{"formula": "Sn3SiO8", "sg": "Immm", "xc": "r2SCAN", "cell length a [Å]": 6.151, "length of lattice vector b [Å]": 6.546, "c-axis length [Å]": 6.565, "mass density [g cm⁻³]": 6.435, "average nearest-neighbor distance ⟨dNN⟩ [Å]": 1.901}
{"formula": "trigonal Sn2AuSb2", "sg": "P-3m1", "case": "at 2 GPa", "xc": "PBE", "cell length a [Å]": 3.349, "c-axis length [Å]": 25.80, "mass density [g cm⁻³]": 8.986, "average nearest-neighbor distance ⟨dNN⟩ [Å]": 3.137}